Computed values

Compound & Symmetry & Theory & Remark & Result \\
\hline
Zr2VW & R-3m & optB86b-vdW & - & density of electronic states g(E) within roughly 0.4 eV on either side of the Fermi level 1.390 states/eV per atom; maximum local spin moment 1.794 μ_B \\
tetragonal Cu2HfSc3 & P4/mmm & DFT-LDA & - & density of electronic states g(E) within roughly 0.4 eV on either side of the Fermi level 1.051 states/eV per atom \\
ScNbGe & P4/nmm & HSE & - & density of electronic states g(E) within roughly 0.4 eV on either side of the Fermi level 0.629 states/eV per atom \\
hexagonal Ni6ZrSi4 & P-6m2 & GGA-PBEsol & doubtful: the average over energy may be far from the value at the Fermi level itself, and can even change the other way & density of electronic states g(E) within roughly 0.4 eV on either side of the Fermi level 0.499 states/eV per atom \\